Calculated properties

crystal & symmetry & system & method & remark & ω$_{max}$(Γ) [1/cm] \\
\hline
Pd$_{12}$NiSn$_{3}$ & No. 123 & - & MACE-MPA-0 (machine-learned potential) & without LO-TO splitting & 203 \\
Pt5Cu7 & Cmmm & - & SevenNet-l3i5 (machine-learned potential) & without LO-TO splitting & 203 \\
Bi$_{3}$AlO & No. 221 & - & MACE-MPA-0 (machine-learned potential) & without LO-TO splitting & 147 \\
NaYIn$_{2}$Br$_{6}$ & No. 146 & - & PET-OMat-S (machine-learned potential) & without LO-TO splitting & 175 \\
SrPdBi2O6 & R3 & - & vdW-DF2 & without LO-TO splitting & 524 \\
Mg$_{3}$HfSe$_{2}$Br$_{6}$ & No. 14 & - & PET-OMat-S (machine-learned potential) & without LO-TO splitting & 372 \\
ScAlSi$_{2}$ & No. 164 & - & r²SCAN & without LO-TO splitting & 432 \\
C$_{12}$H$_{12}$N$_{2}$Te$_{2}$ & No. 2 & at 4 gigapascals & r2SCAN+D3(BJ) & without LO-TO splitting & 3256 \\
hexagonal potassium bismuthide & No. 194 & at 2 gigapascals & PET-OMAD-S+D3(BJ) (machine-learned potential) & without LO-TO splitting & 164 \\
Ga$_{2}$BN$_{3}$ & No. 44 & at 10 gigapascals & r²SCAN & without LO-TO splitting & 948 \\
HfPd$_{6}$Ge$_{6}$ & No. 191 & - & GGA-PBEsol & without LO-TO splitting & 296 \\
HfLi$_{4}$Zn & No. 216 & - & GGA-PBEsol & without LO-TO splitting & 626 \\
CuGe$_{2}$SSe$_{2}$ & No. 156 & - & PET-MAD-S 1.6 (machine-learned potential) & without LO-TO splitting & 240 \\
Ba$_{2}$CdSeO$_{6}$ & No. 225 & - & PET-OMat-S (machine-learned potential) & without LO-TO splitting & 629 \\
CsGaCl$_{3}$ & No. 221 & - & DFT-LDA & without LO-TO splitting & 190 \\
AgTlGeF6 & F-43m & - & PET-MAD-S 1.6 (machine-learned potential) & without LO-TO splitting & 607 \\
C$_{8}$H$_{8}$BrNO$_{2}$ & No. 4 & at 4 gigapascals & rVV10 & doubtful: the cell isn't fully relaxed; without LO-TO splitting & 3502 \\
ordered AlP$_{0.2}$As$_{0.4}$Sb$_{0.4}$ & No. 119 & - & GGA-PBEsol & without LO-TO splitting & 398 \\
Na2PbSiSe4 & I-42m & - & GGA-PBEsol & without LO-TO splitting & 403 \\
FePd$_{3}$Ni$_{4}$ & No. 139 & - & EAM (force field) & without LO-TO splitting & 262 \\
Mg3SeTe2 & P-3m1 & - & r²SCAN & without LO-TO splitting & 293 \\
ordered Mg$_{0.25}$Hg$_{0.5}$Zn$_{0.25}$S & No. 160 & - & PET-OMat-S (machine-learned potential) & without LO-TO splitting & 351 \\
YSc2P3 & I4/mmm & - & PET-OMAD-S (machine-learned potential) & without LO-TO splitting & 326 \\
Ga$_{4}$AlInN$_{6}$ & No. 65 & ε_[001] = +1.6%, uniaxial & HSE & without LO-TO splitting & 712 \\
BaGa$_{2}$Al$_{2}$O$_{7}$ & No. 155 & - & SevenNet-l3i5 (machine-learned potential) & without LO-TO splitting & 885 \\
CuCoCl$_{3}$I & No. 1 & - & PET-OMat-S (machine-learned potential) & without LO-TO splitting & 315 \\
Cs4Ag2PBi & Amm2 & - & MACE-MPA-0 (machine-learned potential) & without LO-TO splitting & 278 \\
C$_{10}$H$_{10}$Cl$_{4}$N$_{2}$Pt & No. 12 & at 3 gigapascals & MACE-MPA-0+D3(BJ) (machine-learned potential) & without LO-TO splitting & 3204 \\
C14H12F12I2N2 & P-1 & at 6 GPa & rVV10 & without LO-TO splitting & 3133 \\
ordered Mg$_{0.25}$Cd$_{0.25}$Hg$_{0.5}$S & No. 99 & - & PET-MAD-S 1.6 (machine-learned potential) & without LO-TO splitting & 256 \\
CaLaAuGa & F-43m & - & PET-OMAD-S (machine-learned potential) & without LO-TO splitting & 169 \\
Ti3IrPt2Si3 & P3m1 & - & MACE-MPA-0 (machine-learned potential) & without LO-TO splitting & 288 \\